Calculated properties

Ag2SiP2 [I-42d] was studied in HSE, where its calculated Eg equals 0.6 eV. Li2TiCl4 [Imma] was studied in r²SCAN, where its ρ equals 2.36 g cm⁻³, its energy relative to competing phases equals 13 meV per atom and its atomization energy per atom equals 3.81 eV atom⁻¹. Hg3AsSeI [P3] was studied in r2SCAN+rVV10, where its calculated Eg (direct) equals 1.99 eV. Within r2SCAN+rVV10, RbAuS [P2_1/m] is found to have a ρ of 5.61 g cm⁻³, an energy relative to competing phases of 25 meV per atom and an atomization energy per atom of 3.40 eV atom⁻¹. GdRh6Sb4 [P-6m2] was studied in r²SCAN, where its V/N equals 18 Å3/atom. Al2UO6 [P-31m] was studied in r2SCAN+U, where its V/N equals 10 Å3/atom. Within r2SCAN+rVV10, Bi2O2(SeO3) [Cc] (gap: HSE06, wavelength: 589, thickness: 500) is found to have a calculated Kane energy parameter of the lowest vertical band-to-band transition of 0.54 eV. Na2CoO3 [Cmc2_1] was studied in r2SCAN+U, where its V/N equals 14 Å3/atom. Within r2SCAN+rVV10, RbInSb2 [I-42d] is found to have a V/N of 38 Å3/atom. CrWCl6 [P-31m] was studied in r2SCAN+U, where its V/N equals 27 Å3/atom. Within r2SCAN+rVV10, CdPtCl6 [R-3] is found to have a B0 of 42 GPa. Li2Y2Co15 [R-3m] was studied in r²SCAN, where its largest site-resolved magnetic moment equals 1.90 μB, its saturation magnetic polarisation Js equals 1.18 T, its magnitude of the spin polarisation of the Fermi-level density of states equals 58 % and its lowest energy among non-FM spin configurations, referenced to FM equals 111 meV per magnetic atom. Within PBEsol+U+V (U and V by linear response), LiMnCrO4 [Imma] (element: Mn) is found to have an energy gap at the PBEsol+U+V level of 2.20 eV. InBF4 (indium(I) tetrafluoroborate) [F-43m] was studied in HSE, where its calculated Eg (direct) equals 5.62 eV. Within GGA-PBE, DyPdSn2 [Cmcm] is found to have a V/N of 23 Å3/atom. Within r2SCAN+D4, CuVSe3 [Pnma] is found to have a V/N of 20 Å3/atom.